Simulation summary

- amorphous InGaZnO4 of low density (5.53 g/cm³), Zn atom (bonded to 4 O; to 6 O without the defect; 3.52 Å from the defect) at an O vacancy holding one H (charge -1; as H on metal; the missing O was bonded to 2 In and 1 Ga; nearest metals Ga at 2.0 Å, In at 2.6 Å, In at 2.9 Å, Ga at 2.9 Å and Zn at 3.3 Å): LAK on r2SCAN geometries (remark: such values missed their lab check; a learned potential made the glass; metals trap two of the electrons, and in HSE06 such forms are almost never as stable as charge +1) ⁶⁷Zn quadrupolar coupling constant C_Q 29.1 MHz